{"formula": "HgAlTeI", "sg": "P3m1, #156", "xc": "BEEF-vdW", "formation energy [eV/atom]": -0.49}
{"formula": "ordered CsZnAs0.5P0.5", "sg": "C2/m, #12", "xc": "r2SCAN", "formation energy [eV/atom]": -0.55}